Computed values

Formula	Space group	Case	Method	Result	experimental value
ZrPt7	Fm-3m	+3% uniaxial strain along [111]	LDA	N(E) within ~0.2 eV of EF 1.009 states/eV per atom	-
Mg2NiAg	Fm-3m	-	r2SCAN	calculated bandgap 0.00 eV	-
MgZnSn2O6	R3	on the lattice of ZnCdSn2O6	r2SCAN	calculated lowest direct band-gap energy E_dir 2.164 eV	-
SiN2	Pa-3, #205	-	HSE06+BSE	refractive index at 589 nm including excitonic effects 2.307	-
iron aluminum silicide Fe9Al2Si	P-3m1, #164	-	PBEsol	net spin moment 1.66 μB/atom	-
TiCrIr6	P4/mmm	-	PBEsol	single-crystal elastic constant C44 277.1 GPa; Poisson's ratio (Voigt–Reuss–Hill average) 0.234; polycrystalline P-wave velocity 5.785 km/s; shear sound speed (polycrystalline) 3.411 km/s; Debye temperature ΘD from the average sound velocity 469.6 K	-
manganese cobalt phosphide MnCoP	P-62m, #189	on the lattice of MnRhP	r2SCAN	B0 50 GPa	-
Sc3Pd2In4	P-6	-	PET-OMAD-S (machine-learned potential)	single-crystal elastic constant C44 59.72 GPa; Poisson's ratio (Voigt–Reuss–Hill average) 0.295; polycrystalline P-wave velocity 4.328 km/s; shear sound speed (polycrystalline) 2.332 km/s; Debye temperature ΘD from the average sound velocity 285.9 K	-
Ta-Co-Cu compound Ta2CoCu	I4/mmm, #139	-	HSE12	N(E) within ~0.2 eV of EF 0.559 states/eV per atom	-
rhombohedral indium monoselenide	-	+2.4% biaxial strain in the (10-10) plane	CAM-B3LYP	calculated bandgap 3.37 eV	unstrained InSe (γ, R3m): band gap = 1.25 eV (single crystal, 298 K, PL peak energy, exfoliated multilayer flake about 20 nm thick, photoluminescence)
barium lanthanum ruthenium oxide Ba2LaRuO6	P-1, #2	-	PBEsol	net spin moment 0.30 μB/atom	-
MgHgPb2As4	I-4	on the lattice of MgHgSn2As4	r2SCAN	single-crystal elastic constant C44 28.42 GPa; Poisson's ratio (Voigt–Reuss–Hill average) 0.356; polycrystalline P-wave velocity 3.558 km/s; shear sound speed (polycrystalline) 1.681 km/s; Debye temperature ΘD from the average sound velocity 185.3 K	-
L12 FePd3	-	at 2.5 GPa	HSEsol	N(E) within ~0.2 eV of EF 0.317 states/eV per atom; degree of spin polarisation around EF -51.87 %; maximum atom-resolved spin moment 3.809 Bohr magnetons	FePd3 (Pm-3m) at ambient pressure: ordered moment = 2.86 μB (for Fe, ordered alloy, neutron diffraction)
Zr2Rh4FeNi	Cmmm	-	r2SCAN	calculated density 9.847 g cm⁻³; average distance from each atom to its closest neighbor 2.658 Å; unit-cell parameter a 7.137 Å; cell length b 8.199 Å; c-axis length 4.084 Å; average distance from the Fe site to its 12 nearest neighbors 2.789 Å	-
Al3SiCP2N	Cm	-	HSE06	E − E(Pm order, 62% unlike pairs) 166.7 meV atom⁻¹	-
barium gallium oxide Ba3Ga2O6	I4/mmm, #139	-	MGGAC	calculated bandgap 1.55 eV	-
manganese nickel arsenide Mn6NiAs2	P-62m, #189	-	HISS	calculated bandgap 0.00 eV	-
YTa7O19 (yttrium heptatantalate)	P-6c2, #188	+1.5% biaxial strain in the (0001) plane	r2SCAN	V/N 12.6 Å³ per atom	-
NbSn	Pm-3m	-	r2SCAN	formation enthalpy 0.15 eV per atom	-
Ag2SiTe3	Imm2, #44	+0.75% uniaxial strain along [100]	r2SCAN	V/N 30.5 Å³ per atom	-
Sn3S4Te2	P3m1, #156	-	r2SCAN+D3(BJ)	calculated density 5.248 g cm⁻³; average distance from each atom to its closest neighbor 2.675 Å; unit-cell parameter a 3.795 Å; c-axis length 18.76 Å; Sn-site bond distance averaged over the first neighbor shell 2.615 Å	-
ordered GaP0.5As0.25Sb0.25	P3m1, #156	-1.5% biaxial strain in the (0001) plane	r2SCAN	strain energy per atom 5.880 meV atom⁻¹; average in-plane stress (σxx + σyy)/2 (tensile > 0) -2.684 GPa	-
Ba-Pt-Sn compound BaPtSn	P2_13, #198	-	PET-MAD-S 1.6 (machine-learned potential)	G_VRH 16.83 GPa; Hill Young's modulus EH 46.09 GPa; single-crystal elastic constant C11 79.61 GPa; single-crystal elastic constant C12 48.67 GPa; single-crystal elastic constant C44 17.80 GPa; Poisson's ratio (Voigt–Reuss–Hill average) 0.370	-
Ag4SF2	I4/mmm, #139	-	SevenNet-l3i5+D3(BJ) (machine-learned potential)	formation enthalpy -0.48 eV per atom	-